Simulation summary

monoclinic HfO2, oxygen monovacancy neighboring a sulfur atom occupying an oxygen lattice site, charge -1, spin 1/2, on the O site with 3 Hf at a mean 2.08 Å and the O site with 3 Hf at a mean 2.08 Å, about C1 symmetry, nucleus: Hf with 5 O at 2.12 to 2.37 Å and 1 S at 2.37 Å, with the most spin by HSE (remark: this charge is never the stable one) => net spin on the atom (in its Voronoi cell) 0.411 electrons, net s spin on the atom (in its PAW sphere) 0.003 electrons, net p spin on the atom (in its PAW sphere) 0.004 electrons, net d spin on the atom (in its PAW sphere) 0.316 electrons